DFT results

Q: What does MACE-MPA-0 (machine-learned potential) give for a cadmium dopant on a magnesium site (CdMg) in MgLaY (I4mm) (substitution level 1/9)?
A: The substitution energy E<sub>sub</sub> is -0.5 eV.

Task: estimate the SevenNet-l3i5 (machine-learned potential) result for a ruthenium dopant on an iridium site (Ru<sub>Ir</sub>) (site 2 of 2) in V<sub>3</sub>MnIr<sub>4</sub> (Cmmm) (substitution level 1/16).
Answer: substitution energy E<sub>sub</sub> 0.4 eV

Task: estimate the DFT (LDA) result for a cadmium dopant on an antimony site (CdSb) in Sb<sub>2</sub>STe<sub>2</sub> (R-3m) (substitution level 1/14) (remark: doubtful: it includes the strain energy of another functional's geometry).
Answer: substitution energy E<sub>sub</sub> 0.2 eV

Task: estimate the DFT (r2SCAN) result for a gold dopant on a platinum site (AuPt) (next to 3 Ca, 4 Pt, 3 Sn and 1 Y) in CaYPt<sub>4</sub>Sn<sub>2</sub> (P-6m2) (substitution level 1/16).
Answer: substitution energy E<sub>sub</sub> 0.4 eV

Task: estimate the r2SCAN+rVV10 result for a rhodium dopant on a platinum site (RhPt) in PtSSe (R-3m) (substitution level 1/8) (remark: doubtful: it includes the strain energy of another functional's geometry).
Answer: substitution energy E<sub>sub</sub> -0.2 eV

Q: What does DFT (r2SCAN) give for an aluminum dopant on a gallium site (AlGa) (site 2 of 8) in ordered GaP<sub>0.625</sub>As<sub>0.375</sub> (P3m1) (substitution level 1/24)?
A: The substitution energy E<sub>sub</sub> is -0.4 eV.

Q: What does SG4 give for Na substituting for Ca in CaHfPd6 (P4/mmm) (1 in 4) (remark: doubtful: it includes the strain energy of another functional's geometry)?
A: The substitution energy E<sub>sub</sub> is 2.1 eV.

Task: estimate the vdW-DF-cx result for a gallium dopant on a zirconium site (Ga<sub>Zr</sub>) in Hf<sub>2</sub>Zr<sub>2</sub>VS<sub>10</sub> (C2/m) (substitution level 1/4) (remark: doubtful: it includes the strain energy of another functional's geometry).
Answer: substitution energy E<sub>sub</sub> 4.0 eV

Task: estimate the PET-OMat-S (machine-learned potential) result for a silicon dopant on a gallium site (SiGa) (site 6 of 7) in Ga<sub>7</sub>P<sub>6</sub>As (R3m) (substitution level 1/21).
Answer: substitution energy E<sub>sub</sub> 0.9 eV

Task: estimate the DFT (LDA) result for a strontium dopant on a calcium site (SrCa) in Ca<sub>2</sub>In<sub>8</sub>Sn (Cmmm) (substitution level 1/6) (remark: doubtful: it includes the strain energy of another functional's geometry).
Answer: substitution energy E<sub>sub</sub> 0.1 eV

Q: What does hybrid DFT (HSE06) give for Zn substituting for Pd in ScPd2Cu (P4/mmm) (1 in 16)?
A: The substitution energy E<sub>sub</sub> is 2.3 eV.

Task: estimate the hybrid DFT (HSE06) result for an aluminum dopant on a tin site (AlSn) in SrSnF<sub>6</sub> (R-3) (substitution level 1/4) (remark: doubtful: it includes the strain energy of another functional's geometry).
Answer: substitution energy E<sub>sub</sub> 0.2 eV

Task: estimate the hybrid DFT (HSE06) result for a germanium dopant on a gallium site (GeGa) (site 2 of 5) in ZnIn<sub>4</sub>Ga<sub>5</sub> (P1) (substitution level 1/15).
Answer: substitution energy E<sub>sub</sub> 0.3 eV

Q: What does rev-vdW-DF2 give for a silicon dopant on a tin site (SiSn) (7-fold site) in Ru<sub>3</sub>Sn<sub>7</sub> (Im-3m) (substitution level 1/28) (remark: doubtful: it includes the strain energy of another functional's geometry)?
A: The substitution energy E<sub>sub</sub> is 0.1 eV.

Task: estimate the DFT (PBEsol) result for a lead dopant on an aluminum site (PbAl) (site 6 of 6) in Al<sub>6</sub>PAsSb<sub>4</sub> (P1) (substitution level 1/24) (remark: doubtful).
Answer: substitution energy E<sub>sub</sub> 1.5 eV

Task: estimate the r2SCAN+SOC result for an antimony dopant on a phosphorus site (SbP) in Sc<sub>6</sub>P<sub>2</sub>S<sub>3</sub>O (P-1) (substitution level 1/6) (remark: doubtful: it includes the strain energy of another functional's geometry).
Answer: substitution energy E<sub>sub</sub> 2.5 eV

Task: estimate the DFT (LDA) result for a carbon dopant on an oxygen site (CO) in alpha-tin monoxide (P4/nmm) (substitution level 1/16).
Answer: substitution energy E<sub>sub</sub> 6.5 eV

Task: estimate the DFT (PBEsol) result for a zirconium dopant on a lanthanum site (ZrLa) in LaCoIn<sub>5</sub> (P4/mmm) (substitution level 1/4).
Answer: substitution energy E<sub>sub</sub> 1.1 eV

Q: What does DFT (r2SCAN) give for an arsenic dopant on a sulfur site (AsS) (next to 1 Cr, 2 Ga and 1 Mg) in MgCrGaS<sub>4</sub> (Imma) (substitution level 1/16)?
A: The substitution energy E<sub>sub</sub> is 2.6 eV.

Task: estimate the r2SCAN+SOC result for an indium dopant on an yttrium site (InY) (next to 2 B and 4 Se) in Y<sub>5</sub>BSe<sub>4</sub> (I4/m) (substitution level 1/15) (remark: doubtful: it includes the strain energy of another functional's geometry).
Answer: substitution energy E<sub>sub</sub> 3.8 eV

Q: What does DFT (PBEsol) give for a tellurium dopant on a bromine site (TeBr) in a sheet of Sr<sub>2</sub>SeBr<sub>2</sub> (substitution level 1/14)?
A: The substitution energy E<sub>sub</sub> is 3.3 eV.

Q: What does r2SCAN+SOC give for a silicon dopant on a carbon site (SiC) (site 2 of 2) in W<sub>4</sub>C<sub>3</sub> (I4/mmm) (substitution level 1/15)?
A: The substitution energy E<sub>sub</sub> is 3.3 eV.

Q: What does DFT (r2SCAN) give for Al substituting for Sn (next to 2 Ag, 6 Cu and 4 Ni) in Ni4AgCu4Sn3 (Cm) (1 in 9)?
A: The substitution energy E<sub>sub</sub> is -1.0 eV.

Q: What does DFT (PBEsol) give for K substituting for Ba in BaMgAu (P-6m2) (1 in 8)?
A: The substitution energy E<sub>sub</sub> is 0.8 eV.